Relaxed structures from a DFT study of CoCp2 adsorbed on bare Ta(110)

They can include metastable forms and reference structures, such as a clean host or a free molecule. Learned potentials proposed many of the starting structures, and made any amorphous part.

A slab (C10CoH10Ta64), relaxed in r2SCAN+rVV10 with the first 32 atoms held:
85
Lattice="11.4097 0 0 -3.8032 10.7572 0 0 0 28" pbc="T T F"
Ta 0.951 1.345 5
Ta 3.803 1.345 5
Ta 6.656 1.345 5
Ta 9.508 1.345 5
Ta 0 4.034 5
Ta 2.852 4.034 5
Ta 5.705 4.034 5
Ta 8.557 4.034 5
Ta -0.951 6.723 5
Ta 1.902 6.723 5
Ta 4.754 6.723 5
Ta 7.606 6.723 5
Ta -1.902 9.412 5
Ta 0.951 9.412 5
Ta 3.803 9.412 5
Ta 6.656 9.412 5
Ta 0 0 7.329
Ta 2.852 0 7.329
Ta 5.705 0 7.329
Ta 8.557 0 7.329
Ta -0.951 2.689 7.329
Ta 1.902 2.689 7.329
Ta 4.754 2.689 7.329
Ta 7.606 2.689 7.329
Ta -1.902 5.379 7.329
Ta 0.951 5.379 7.329
Ta 3.803 5.379 7.329
Ta 6.656 5.379 7.329
Ta -2.852 8.068 7.329
Ta 0 8.068 7.329
Ta 2.852 8.068 7.329
Ta 5.705 8.068 7.329
Ta 0.962 1.334 9.614
Ta 3.81 1.331 9.61
Ta 6.663 1.35 9.64
Ta 9.522 1.351 9.604
Ta -0.001 4.042 9.637
Ta 2.863 4.036 9.637
Ta 8.556 4.052 9.623
Ta -0.953 6.728 9.649
Ta 0.958 9.405 9.644
Ta 5.697 4.055 9.652
Ta 1.913 6.73 9.669
Ta 4.76 6.734 9.695
Ta 7.58 6.728 9.67
Ta -1.897 9.403 9.65
Ta 3.804 9.398 9.701
Ta 6.646 9.393 9.665
Ta 1.888 2.684 11.818
Ta 7.672 2.72 11.824
Ta -3.72 10.723 11.84
Ta 2.897 0.044 11.888
Ta 5.724 0.02 11.907
Ta 8.661 0.08 11.898
Ta -0.942 2.663 11.874
Ta 4.753 2.674 11.906
Ta -1.891 5.346 11.882
Ta 0.905 5.421 11.861
Ta 8.562 8.014 11.887
Ta -0.024 8.105 11.888
Ta 3.739 5.348 12.002
Ta 6.607 5.396 12.096
Ta 2.803 8.071 12.122
Ta 5.719 8.094 12.112
C 5.068 4.114 13.674
C 4.715 9.662 13.711
C 3.175 9.755 13.667
H 5.212 2.987 13.915
H 2.703 10.752 13.926
Co 4.747 6.617 14.026
H 5.231 10.63 13.993
H 7.257 4.775 14.064
C 6.166 4.997 14.247
H 2.899 4.336 14.336
C 3.908 4.734 14.418
C 2.728 8.636 14.48
C 5.082 8.55 14.623
H 1.717 8.579 14.858
C 3.845 8.017 15.148
H 5.974 8.657 15.231
C 5.759 5.548 15.51
C 4.375 5.347 15.622
H 6.41 6.039 16.218
H 3.741 7.67 16.166
H 3.748 5.623 16.454

A slab (C10CoH10Ta64), relaxed in r2SCAN+rVV10 with the first 32 atoms held:
85
Lattice="11.4097 0 0 -3.8032 10.7572 0 0 0 28" pbc="T T F"
Ta 0.951 1.345 5
Ta 3.803 1.345 5
Ta 6.656 1.345 5
Ta 9.508 1.345 5
Ta 0 4.034 5
Ta 2.852 4.034 5
Ta 5.705 4.034 5
Ta 8.557 4.034 5
Ta -0.951 6.723 5
Ta 1.902 6.723 5
Ta 4.754 6.723 5
Ta 7.606 6.723 5
Ta -1.902 9.412 5
Ta 0.951 9.412 5
Ta 3.803 9.412 5
Ta 6.656 9.412 5
Ta 0 0 7.329
Ta 2.852 0 7.329
Ta 5.705 0 7.329
Ta 8.557 0 7.329
Ta -0.951 2.689 7.329
Ta 1.902 2.689 7.329
Ta 4.754 2.689 7.329
Ta 7.606 2.689 7.329
Ta -1.902 5.379 7.329
Ta 0.951 5.379 7.329
Ta 3.803 5.379 7.329
Ta 6.656 5.379 7.329
Ta -2.852 8.068 7.329
Ta 0 8.068 7.329
Ta 2.852 8.068 7.329
Ta 5.705 8.068 7.329
Ta 6.66 1.344 9.646
Ta -0.02 4.028 9.642
Ta 2.846 4.035 9.647
Ta 5.691 4.03 9.643
Ta 8.54 4.041 9.629
Ta -0.94 6.718 9.635
Ta 1.914 6.72 9.641
Ta 4.757 6.722 9.643
Ta 7.606 6.724 9.641
Ta -1.898 9.406 9.636
Ta 3.815 9.421 9.65
Ta 6.666 9.405 9.635
Ta 0.953 1.341 9.655
Ta 9.497 1.349 9.675
Ta 3.81 1.363 9.661
Ta 0.964 9.416 9.666
Ta 2.858 0.003 11.875
Ta 1.838 2.678 11.932
Ta 7.543 2.711 11.935
Ta 10.369 2.736 11.949
Ta 4.674 2.761 11.905
Ta 0.936 5.38 11.854
Ta 3.8 5.37 11.887
Ta 6.615 5.379 11.888
Ta 9.47 5.423 11.867
Ta 0.067 8.007 11.935
Ta 5.798 8.029 11.865
Ta -2.78 8.064 11.882
Ta 2.934 8.085 11.893
Ta -3.744 10.736 11.878
Ta 5.761 0.002 12.009
Ta 4.795 10.691 12.022
H 0.358 1.718 12.941
C 8.853 1.877 13.634
C 1.468 9.175 13.676
C 0.539 10.403 13.655
H 6.001 10.518 13.847
H -0.534 10.166 13.918
H 0.922 8.232 13.973
C 9.151 0.58 14.255
Co 7.118 0.681 14.312
C 4.964 0.602 14.619
H 7.739 3.585 14.596
C 8.122 2.576 14.685
C 2.496 9.532 14.711
H 4.444 1.512 14.895
H 3.203 8.792 15.069
C 2.04 10.643 15.49
C 8.709 0.559 15.606
C 8.054 1.791 15.855
H 5.035 10.496 16.298
H 6.027 0.077 16.538
H 7.574 2.084 16.778

A slab (C10CoH10Ta64, net moment 1.4 μB), relaxed in r2SCAN+rVV10 with the first 32 atoms held:
85
Lattice="11.4097 0 0 -3.8032 10.7572 0 0 0 28" pbc="T T F"
Ta 0.951 1.345 5
Ta 3.803 1.345 5
Ta 6.656 1.345 5
Ta 9.508 1.345 5
Ta 0 4.034 5
Ta 2.852 4.034 5
Ta 5.705 4.034 5
Ta 8.557 4.034 5
Ta -0.951 6.723 5
Ta 1.902 6.723 5
Ta 4.754 6.723 5
Ta 7.606 6.723 5
Ta -1.902 9.412 5
Ta 0.951 9.412 5
Ta 3.803 9.412 5
Ta 6.656 9.412 5
Ta 0 0 7.329
Ta 2.852 0 7.329
Ta 5.705 0 7.329
Ta 8.557 0 7.329
Ta -0.951 2.689 7.329
Ta 1.902 2.689 7.329
Ta 4.754 2.689 7.329
Ta 7.606 2.689 7.329
Ta -1.902 5.379 7.329
Ta 0.951 5.379 7.329
Ta 3.803 5.379 7.329
Ta 6.656 5.379 7.329
Ta -2.852 8.068 7.329
Ta 0 8.068 7.329
Ta 2.852 8.068 7.329
Ta 5.705 8.068 7.329
Ta 0.965 1.341 9.626
Ta 9.514 1.347 9.626
Ta 3.823 1.356 9.649
Ta -0.01 4.034 9.636
Ta 2.845 4.03 9.615
Ta 8.555 4.034 9.626
Ta -0.954 6.727 9.631
Ta 1.887 6.721 9.615
Ta -1.891 9.421 9.649
Ta 6.668 1.347 9.66
Ta 5.697 4.036 9.676
Ta 4.76 6.719 9.668
Ta 7.599 6.72 9.658
Ta 0.959 9.424 9.657
Ta 3.807 9.403 9.677
Ta 6.663 9.396 9.661
Ta 1.861 2.716 11.845
Ta 7.647 2.711 11.843
Ta -3.715 10.711 11.847
Ta 2.897 0.067 11.934
Ta 10.442 2.65 11.885
Ta -1.86 5.328 11.868
Ta 3.753 5.338 11.917
Ta 0.907 5.428 11.867
Ta -2.801 8.009 11.883
Ta 2.734 8.023 11.939
Ta -0.045 8.106 11.873
Ta 8.619 0.044 11.963
Ta 4.726 2.673 12.02
Ta 5.82 8.028 12.017
Ta 2.009 10.756 11.979
Ta 6.687 5.395 12.055
H 4.163 7.037 12.782
H 3.195 1.772 13.015
C 3.435 9.679 13.508
C 5.05 4.214 13.685
C 4.962 9.513 13.669
H 7.343 4.591 13.923
H 5.541 10.476 13.887
Co 4.935 6.414 14.116
C 6.287 4.801 14.264
C 2.924 8.747 14.439
H 3.02 4.253 14.646
C 4.063 4.529 14.708
C 5.231 8.482 14.674
H 1.874 8.626 14.668
C 3.963 8.044 15.16
H 6.143 8.504 15.255
C 6.048 5.295 15.576
C 4.673 5.135 15.837
H 3.789 7.596 16.127
H 6.795 5.716 16.232
H 4.161 5.426 16.742

A slab (C10CoH10Ta64), relaxed in r2SCAN+rVV10 with the first 32 atoms held:
85
Lattice="11.4097 0 0 -3.8032 10.7572 0 0 0 28" pbc="T T F"
Ta 0.951 1.345 5
Ta 3.803 1.345 5
Ta 6.656 1.345 5
Ta 9.508 1.345 5
Ta 0 4.034 5
Ta 2.852 4.034 5
Ta 5.705 4.034 5
Ta 8.557 4.034 5
Ta -0.951 6.723 5
Ta 1.902 6.723 5
Ta 4.754 6.723 5
Ta 7.606 6.723 5
Ta -1.902 9.412 5
Ta 0.951 9.412 5
Ta 3.803 9.412 5
Ta 6.656 9.412 5
Ta 0 0 7.329
Ta 2.852 0 7.329
Ta 5.705 0 7.329
Ta 8.557 0 7.329
Ta -0.951 2.689 7.329
Ta 1.902 2.689 7.329
Ta 4.754 2.689 7.329
Ta 7.606 2.689 7.329
Ta -1.902 5.379 7.329
Ta 0.951 5.379 7.329
Ta 3.803 5.379 7.329
Ta 6.656 5.379 7.329
Ta -2.852 8.068 7.329
Ta 0 8.068 7.329
Ta 2.852 8.068 7.329
Ta 5.705 8.068 7.329
Ta 6.664 1.318 9.633
Ta 9.513 1.321 9.639
Ta 0.952 1.353 9.641
Ta 3.805 1.356 9.643
Ta 2.819 4.031 9.642
Ta 5.687 4.013 9.627
Ta 8.535 3.998 9.629
Ta 1.913 6.745 9.636
Ta 4.784 6.733 9.646
Ta -1.895 9.425 9.636
Ta 0.982 9.437 9.616
Ta 3.828 9.396 9.632
Ta 6.666 9.396 9.643
Ta -0.037 4.022 9.662
Ta -0.95 6.724 9.66
Ta 7.622 6.71 9.685
Ta 2.825 0.047 11.864
Ta 11.382 0.007 11.864
Ta -0.927 2.637 11.931
Ta 4.78 2.639 11.9
Ta 7.668 2.581 11.862
Ta 6.586 5.322 11.943
Ta 5.771 8.035 11.945
Ta 0.053 8.216 11.863
Ta 1.952 10.725 11.914
Ta 4.752 10.707 11.906
Ta 1.944 2.778 12.004
Ta 9.417 5.233 12.001
Ta 3.786 5.286 12.023
Ta 0.899 5.416 11.964
Ta 2.889 8.032 11.953
Ta -2.799 8.135 12.024
Co -0.898 6.666 13.537
C 2.4 6.281 13.7
C 7.383 6.994 13.716
C 7.748 5.487 13.779
C 2.885 3.961 13.911
C 1.356 4.135 13.885
H 6.92 4.776 14.039
C 3.479 5.321 14.12
C 1.05 5.635 14.086
H 2.511 7.316 14.098
H 6.518 7.295 14.333
C 8.686 7.59 14.312
H 3.319 3.176 14.533
H 0.746 3.485 14.514
C 8.947 5.314 14.599
H -2.757 8.619 14.664
H 9.199 4.363 15.049
H 4.097 5.524 14.988
H 0.687 5.913 15.08
C -2.036 6.578 15.094
H -1.494 6.749 16.018

A slab (C10CoH10Ta64), relaxed in rev-vdW-DF2 with the first 32 atoms held:
85
Lattice="11.4314 0 0 -3.8105 10.7776 0 0 0 28.0532" pbc="T T F"
Ta 0.953 1.348 5.01
Ta 3.81 1.348 5.01
Ta 6.669 1.348 5.01
Ta 9.526 1.348 5.01
Ta 0 4.042 5.01
Ta 2.857 4.042 5.01
Ta 5.716 4.042 5.01
Ta 8.573 4.042 5.01
Ta -0.953 6.736 5.01
Ta 1.906 6.736 5.01
Ta 4.763 6.736 5.01
Ta 7.621 6.736 5.01
Ta -1.906 9.43 5.01
Ta 0.953 9.43 5.01
Ta 3.81 9.43 5.01
Ta 6.669 9.43 5.01
Ta 0 0 7.343
Ta 2.857 0 7.343
Ta 5.716 0 7.343
Ta 8.573 0 7.343
Ta -0.953 2.694 7.343
Ta 1.906 2.694 7.343
Ta 4.763 2.694 7.343
Ta 7.621 2.694 7.343
Ta -1.906 5.389 7.343
Ta 0.953 5.389 7.343
Ta 3.81 5.389 7.343
Ta 6.669 5.389 7.343
Ta -2.857 8.083 7.343
Ta 0 8.083 7.343
Ta 2.857 8.083 7.343
Ta 5.716 8.083 7.343
Ta 5.7 4.025 9.648
Ta 0.985 9.45 9.635
Ta 6.674 1.322 9.651
Ta 9.532 1.325 9.654
Ta 0.954 1.358 9.659
Ta 3.811 1.361 9.663
Ta -0.035 4.034 9.683
Ta 2.824 4.039 9.663
Ta 8.553 4.01 9.65
Ta -0.95 6.734 9.682
Ta 4.791 6.748 9.667
Ta 7.638 6.721 9.709
Ta 1.917 6.753 9.66
Ta -1.898 9.442 9.655
Ta 3.835 9.413 9.652
Ta 6.68 9.412 9.665
Ta 11.413 0.004 11.879
Ta 2.83 0.052 11.879
Ta 4.799 2.644 11.919
Ta 7.673 2.597 11.874
Ta 10.491 2.655 11.93
Ta 0.048 8.226 11.884
Ta 1.949 10.74 11.926
Ta 4.765 10.726 11.918
Ta 1.944 2.795 12.03
Ta 3.795 5.295 12.034
Ta 6.606 5.312 11.96
Ta 9.433 5.255 12.035
Ta 0.896 5.426 12.008
Ta 2.888 8.041 11.967
Ta -2.808 8.136 12.043
Ta 5.778 8.055 11.965
Co -0.881 6.697 13.587
C 2.431 6.296 13.744
C 7.743 5.566 13.828
C 7.412 7.072 13.77
C 2.926 3.975 13.949
C 1.397 4.146 13.935
H 6.902 4.857 14.085
C 3.519 5.338 14.149
C 1.088 5.644 14.137
H 2.544 7.341 14.138
H 6.515 7.392 14.348
C 8.703 7.659 14.384
H 3.373 3.181 14.564
H 0.786 3.483 14.562
C 8.943 5.367 14.645
H -2.741 8.692 14.742
H 4.174 5.548 14.998
H 9.192 4.402 15.084
H 0.71 5.929 15.132
C -2.044 6.627 15.149
H -1.489 6.783 16.077

A slab (C10CoH10Ta64), relaxed in vdW-DF2 with the first 32 atoms held:
85
Lattice="11.7143 0 0 -3.9048 11.0444 0 0 0 28.7476" pbc="T T F"
Ta 0.976 1.381 5.134
Ta 3.905 1.381 5.134
Ta 6.834 1.381 5.134
Ta 9.762 1.381 5.134
Ta 0 4.142 5.134
Ta 2.928 4.142 5.134
Ta 5.857 4.142 5.134
Ta 8.786 4.142 5.134
Ta -0.976 6.902 5.134
Ta 1.953 6.902 5.134
Ta 4.881 6.902 5.134
Ta 7.809 6.902 5.134
Ta -1.953 9.663 5.134
Ta 0.976 9.663 5.134
Ta 3.905 9.663 5.134
Ta 6.834 9.663 5.134
Ta 0 0 7.525
Ta 2.928 0 7.525
Ta 5.857 0 7.525
Ta 8.786 0 7.525
Ta -0.976 2.761 7.525
Ta 1.953 2.761 7.525
Ta 4.881 2.761 7.525
Ta 7.809 2.761 7.525
Ta -1.953 5.523 7.525
Ta 0.976 5.523 7.525
Ta 3.905 5.523 7.525
Ta 6.834 5.523 7.525
Ta -2.928 8.283 7.525
Ta 0 8.283 7.525
Ta 2.928 8.283 7.525
Ta 5.857 8.283 7.525
Ta 0.975 1.395 9.877
Ta 3.9 1.393 9.903
Ta 6.824 1.365 9.894
Ta 9.759 1.362 9.88
Ta -0.02 4.141 9.927
Ta 2.901 4.138 9.923
Ta 5.843 4.136 9.907
Ta 8.756 4.1 9.869
Ta -0.972 6.91 9.875
Ta 1.962 6.915 9.926
Ta 4.906 6.909 9.906
Ta -1.949 9.666 9.9
Ta 1.005 9.679 9.872
Ta 3.917 9.652 9.891
Ta 6.838 9.661 9.909
Ta 7.824 6.899 9.981
Ta 9.728 5.489 12.141
Ta 0.001 8.349 12.149
Ta 2.896 0.015 12.171
Ta -0.015 0.069 12.173
Ta 4.91 2.695 12.217
Ta 7.83 2.707 12.178
Ta 10.724 2.752 12.164
Ta 2.944 8.228 12.231
Ta 5.838 8.318 12.21
Ta 1.977 10.983 12.2
Ta 4.866 11.022 12.197
Ta 1.976 2.782 12.302
Ta 3.951 5.426 12.326
Ta 6.808 5.411 12.299
Ta -2.912 8.405 12.375
Ta 0.897 5.52 12.472
Co -1.094 6.929 13.854
C 3.257 3.941 14.282
C 1.725 4.042 14.345
C 2.61 6.238 14.393
C 3.775 5.327 14.517
C 1.36 5.459 14.639
C 7.203 7.546 14.566
H 6.25 8.085 14.558
H 3.762 3.143 14.824
H 6.5 5.408 14.803
C 7.32 6.117 14.795
H 2.685 7.256 14.78
H 1.163 3.275 14.875
C 8.419 8.148 15.03
H -3.151 9.204 15.199
H 4.55 5.514 15.251
C 8.575 5.863 15.397
H 0.716 5.701 15.483
C -2.441 7.101 15.547
H 8.924 4.896 15.727
H -1.61 7.271 16.226

A slab (C10CoH10Ta64), relaxed in rev-vdW-DF2 with the first 32 atoms held:
85
Lattice="11.4314 0 0 -3.8105 10.7776 0 0 0 28.0532" pbc="T T F"
Ta 0.953 1.348 5.01
Ta 3.81 1.348 5.01
Ta 6.669 1.348 5.01
Ta 9.526 1.348 5.01
Ta 0 4.042 5.01
Ta 2.857 4.042 5.01
Ta 5.716 4.042 5.01
Ta 8.573 4.042 5.01
Ta -0.953 6.736 5.01
Ta 1.906 6.736 5.01
Ta 4.763 6.736 5.01
Ta 7.621 6.736 5.01
Ta -1.906 9.43 5.01
Ta 0.953 9.43 5.01
Ta 3.81 9.43 5.01
Ta 6.669 9.43 5.01
Ta 0 0 7.343
Ta 2.857 0 7.343
Ta 5.716 0 7.343
Ta 8.573 0 7.343
Ta -0.953 2.694 7.343
Ta 1.906 2.694 7.343
Ta 4.763 2.694 7.343
Ta 7.621 2.694 7.343
Ta -1.906 5.389 7.343
Ta 0.953 5.389 7.343
Ta 3.81 5.389 7.343
Ta 6.669 5.389 7.343
Ta -2.857 8.083 7.343
Ta 0 8.083 7.343
Ta 2.857 8.083 7.343
Ta 5.716 8.083 7.343
Ta 0.969 1.346 9.645
Ta 2.846 4.033 9.628
Ta 8.566 4.047 9.647
Ta -0.956 6.741 9.647
Ta 1.893 6.729 9.638
Ta 6.684 1.348 9.681
Ta 9.53 1.349 9.651
Ta 3.839 1.353 9.671
Ta -0.015 4.042 9.652
Ta 5.707 4.046 9.693
Ta 4.771 6.731 9.698
Ta 7.611 6.737 9.675
Ta -1.888 9.441 9.661
Ta 0.965 9.437 9.676
Ta 3.822 9.418 9.702
Ta 6.679 9.422 9.67
Ta 2.918 0.062 11.946
Ta 1.87 2.721 11.87
Ta 7.655 2.718 11.862
Ta 10.467 2.669 11.901
Ta 3.738 5.319 11.927
Ta -1.886 5.355 11.886
Ta 0.903 5.423 11.888
Ta -2.807 8.04 11.899
Ta -0.027 8.117 11.888
Ta -3.721 10.741 11.863
Ta 8.646 0.041 11.988
Ta 4.751 2.691 12.041
Ta 2.752 8.014 11.994
Ta 5.848 8.073 12.039
Ta 2.02 10.775 11.999
Ta 6.683 5.406 12.058
H 4.259 7.048 12.786
H 3.212 1.776 13.039
C 3.413 9.716 13.525
C 5.065 4.287 13.725
C 4.937 9.523 13.719
H 7.35 4.716 13.99
H 5.513 10.472 13.991
Co 4.847 6.451 14.158
C 6.281 4.907 14.309
C 2.851 8.767 14.423
H 3.014 4.237 14.675
C 4.05 4.561 14.745
C 5.163 8.449 14.707
H 1.791 8.696 14.661
C 3.862 8.019 15.155
H 6.049 8.487 15.344
C 6.003 5.445 15.602
C 4.626 5.22 15.866
H 3.65 7.617 16.145
H 6.729 5.919 16.259
H 4.094 5.508 16.77

A slab (C10CoH10Ta64, net moment 1.2 μB), relaxed in vdW-DF2 with the first 32 atoms held:
85
Lattice="11.7143 0 0 -3.9048 11.0444 0 0 0 28.7476" pbc="T T F"
Ta 0.976 1.381 5.134
Ta 3.905 1.381 5.134
Ta 6.834 1.381 5.134
Ta 9.762 1.381 5.134
Ta 0 4.142 5.134
Ta 2.928 4.142 5.134
Ta 5.857 4.142 5.134
Ta 8.786 4.142 5.134
Ta -0.976 6.902 5.134
Ta 1.953 6.902 5.134
Ta 4.881 6.902 5.134
Ta 7.809 6.902 5.134
Ta -1.953 9.663 5.134
Ta 0.976 9.663 5.134
Ta 3.905 9.663 5.134
Ta 6.834 9.663 5.134
Ta 0 0 7.525
Ta 2.928 0 7.525
Ta 5.857 0 7.525
Ta 8.786 0 7.525
Ta -0.976 2.761 7.525
Ta 1.953 2.761 7.525
Ta 4.881 2.761 7.525
Ta 7.809 2.761 7.525
Ta -1.953 5.523 7.525
Ta 0.976 5.523 7.525
Ta 3.905 5.523 7.525
Ta 6.834 5.523 7.525
Ta -2.928 8.283 7.525
Ta 0 8.283 7.525
Ta 2.928 8.283 7.525
Ta 5.857 8.283 7.525
Ta 0.987 1.378 9.874
Ta 3.919 1.38 9.903
Ta 6.835 1.384 9.92
Ta 9.757 1.374 9.891
Ta -0.015 4.138 9.889
Ta 2.917 4.129 9.861
Ta 8.783 4.152 9.879
Ta -0.977 6.909 9.89
Ta 1.956 6.906 9.897
Ta 4.896 6.902 9.949
Ta 7.808 6.913 9.89
Ta -1.94 9.67 9.907
Ta 0.984 9.675 9.903
Ta 3.91 9.656 9.949
Ta 6.834 9.651 9.91
Ta 5.848 4.147 9.968
Ta 1.898 2.79 12.148
Ta 7.844 2.78 12.119
Ta -3.83 11.025 12.136
Ta 2.982 0.054 12.233
Ta 10.712 2.72 12.187
Ta 3.828 5.435 12.228
Ta -1.929 5.485 12.176
Ta 0.912 5.565 12.165
Ta -2.903 8.23 12.189
Ta -0.013 8.337 12.161
Ta 8.836 0.037 12.292
Ta 6.897 5.62 12.31
Ta 2.879 8.204 12.274
Ta 5.944 8.281 12.32
Ta 2.031 11.028 12.262
Ta 4.833 2.731 12.376
H 3.232 1.806 13.325
H 3.503 6.838 13.644
C 3.418 10.036 13.901
C 5.071 4.149 14.185
C 4.918 9.805 14.158
H 7.336 4.586 14.314
Co 5.059 6.524 14.26
H 5.584 10.715 14.268
C 6.311 4.826 14.649
C 2.793 9.312 14.961
H 1.725 9.239 15.108
H 3.076 4.214 15.213
C 4.12 4.494 15.227
C 5.036 8.95 15.335
C 3.75 8.688 15.814
C 6.091 5.471 15.914
H 5.965 8.789 15.862
C 4.726 5.264 16.254
H 6.844 5.959 16.513
H 3.507 8.095 16.684
H 4.231 5.633 17.14
